Calculated properties

Crystal & Case & Functional & Remark & log10 k$_{des}$ (s⁻¹) at 200 °C & log10 k$_{des}$ (s⁻¹) at 300 °C & log10 k$_{des}$ (s⁻¹) at 400 °C \\
\hline
CH2NH adsorbed on Ni/Si-terminated NiSi(111) & - & detailed balance with unit sticking on r²SCAN+rVV10//rev-vdW-DF2 & the same calculation in rev-vdW-DF2 missed its lab check on binding energies & -10.5 & -5.5 & -2.0 \\
Ru(C2H5)Cp(CO)2 adsorbed on Ru(0001) & - & detailed balance with unit sticking on optB88-vdW//rev-vdW-DF2 & the same calculation in rev-vdW-DF2 missed its lab check on binding energies & -8.5 & -3.6 & -0.2 \\
adsorbed AlHCl$_2$ on Al/Sc-terminated Al$_3$Sc(111) & - & detailed balance with unit sticking on optB88-vdW//rev-vdW-DF2 & the same calculation in rev-vdW-DF2 missed its lab check on binding energies & -1.1 & 2.0 & 4.1 \\
surface-bound WO$_2$I on silicon-terminated tetragonal WSi$_2$(112) & - & detailed balance with unit sticking on optB88-vdW//rev-vdW-DF2 & the same calculation in rev-vdW-DF2 missed its lab check on binding energies & -32.7 & -23.7 & -17.4 \\
NH$_3$ adsorbed on an aluminum-terminated γ-TiAl(110) slab & - & detailed balance with unit sticking on RPBE//rev-vdW-DF2 & the same calculation in rev-vdW-DF2 missed its lab check on binding energies & 9.8 & 10.7 & 11.2 \\
CH2CO adsorbed on Ni-terminated δ-Ni2Si(100) (axes b < a < c) & - & detailed balance with unit sticking on r²SCAN+rVV10//rev-vdW-DF2 & the same calculation in rev-vdW-DF2 missed its lab check on binding energies & 0.5 & 3.4 & 5.4 \\
cyclo[CH(CH$_2$CH$_3$)CH$_2$CH$_2$CH$_2$CH$_2$] adsorbate on the Si-terminated (111) surface of CoSi$_2$ & - & detailed balance with unit sticking on r²SCAN+rVV10//rev-vdW-DF2 & the same calculation in rev-vdW-DF2 missed its lab check on binding energies & 11.5 & 12.3 & 12.9 \\
MoO2Cl2 adsorbed on Mo(321) & - & detailed balance with unit sticking on optB88-vdW//rev-vdW-DF2 & the same calculation in rev-vdW-DF2 missed its lab check on binding energies; some starts fell apart, so it may be short-lived & -45.9 & -34.7 & -26.9 \\
SiBrCl3 adsorbed on Si-terminated C49-TiSi2(021) (axes a < c < b) & - & detailed balance with unit sticking on r²SCAN+rVV10//rev-vdW-DF2 & the same calculation in rev-vdW-DF2 missed its lab check on binding energies & 13.0 & 13.5 & 13.9 \\
CpH adsorbed on Al-terminated Al3Ta(110) & - & detailed balance with unit sticking on optB88-vdW//rev-vdW-DF2 & the same calculation in rev-vdW-DF2 missed its lab check on binding energies & 7.7 & 9.4 & 10.5 \\
SiH2Cl2 adsorbed on Si-terminated Mo5Si3(110) & - & detailed balance with unit sticking on rev-vdW-DF2 & this method missed its lab check on binding energies & 2.3 & 4.8 & 6.5 \\
surface-bound Al(N(CH$_3$)$_2$)Cl$_2$ on Al$_3$Ti (110), Al-terminated & - & detailed balance with unit sticking on optB88-vdW//rev-vdW-DF2 & the same calculation in rev-vdW-DF2 missed its lab check on binding energies & -7.4 & -3.0 & 0.1 \\
RhI$_3$ adsorbate on Rh(111) & - & detailed balance with unit sticking on r²SCAN+rVV10//rev-vdW-DF2 & the same calculation in rev-vdW-DF2 missed its lab check on binding energies; the slab's lower magnetic state isn't used & -59.2 & -45.8 & -36.3 \\
AlH2(acac) adsorbed on Cu(111) & acac: acetylacetonate & detailed balance with unit sticking on r²SCAN+rVV10//rev-vdW-DF2 & the same calculation in rev-vdW-DF2 missed its lab check on binding energies; some starts fell apart, so it may be short-lived & -2.3 & 1.2 & 3.6 \\
SiCl$_2$I$_2$ adsorbed on the Si-terminated Mo$_3$Si(110) surface & - & detailed balance with unit sticking on r²SCAN+rVV10//rev-vdW-DF2 & the same calculation in rev-vdW-DF2 missed its lab check on binding energies & -3.7 & -0.1 & 2.5 \\
cod adsorbed on Si-terminated PtSi(011) (axes b < a < c) & cod: 1,5-cyclooctadiene & detailed balance with unit sticking on rev-vdW-DF2 & this method missed its lab check on binding energies & -1.8 & 1.7 & 4.1 \\
adsorbed CH$_3$CH$_2$CH$_3$ on Al/Ir-terminated IrAl(110) & - & detailed balance with unit sticking on optB88-vdW//rev-vdW-DF2 & the same calculation in rev-vdW-DF2 missed its lab check on binding energies & 11.2 & 11.8 & 12.2 \\
MeCpH adsorbed on Ir(111) & MeCpH: 1-methylcyclopentadiene & detailed balance with unit sticking on RPBE//rev-vdW-DF2 & the same calculation in rev-vdW-DF2 missed its lab check on binding energies & 11.3 & 12.7 & 13.6 \\
Al(acac)I2 adsorbed on Al-terminated θ-CuAl2(001) & acac: acetylacetonate & detailed balance with unit sticking on r²SCAN+rVV10//rev-vdW-DF2 & the same calculation in rev-vdW-DF2 missed its lab check on binding energies; an adsorbate has partly split & -4.1 & 0.0 & 3.0 \\
CH$_3$C(CH$_2$)NH$_2$ on Mo/N-terminated β-Mo$_2$N(001) & - & detailed balance with unit sticking on rev-vdW-DF2 & this method missed its lab check on binding energies & -4.8 & -0.7 & 2.2 \\
CH3I adsorbed on N/Ti-terminated TiN(100) & - & detailed balance with unit sticking on optB88-vdW//rev-vdW-DF2 & the same calculation in rev-vdW-DF2 missed its lab check on binding energies & 9.1 & 10.1 & 10.7 \\
Zn(C$_2$H$_5$)$_2$ adsorbate on Ni(111) & - & detailed balance with unit sticking on r²SCAN+rVV10//rev-vdW-DF2 & the same calculation in rev-vdW-DF2 missed its lab check on binding energies; some starts fell apart, so it may be short-lived & 1.1 & 3.8 & 5.7 \\
adsorbed CH$_3$CH(CH$_3$)NCCHNC(CH$_3$)CH$_3$ on Co/Si-terminated CoSi(100) & - & detailed balance with unit sticking on r²SCAN+rVV10//rev-vdW-DF2 & the same calculation in rev-vdW-DF2 missed its lab check on binding energies; the slab's lower magnetic state isn't used & -21.1 & -13.6 & -8.4 \\
surface-bound O$_2$ on silicon-terminated tetragonal MoSi$_2$(112) & - & detailed balance with unit sticking on rev-vdW-DF2 & this method missed its lab check on binding energies; the surface itself rearranges; some starts fell apart, so it may be short-lived & -7.7 & -3.5 & -0.6 \\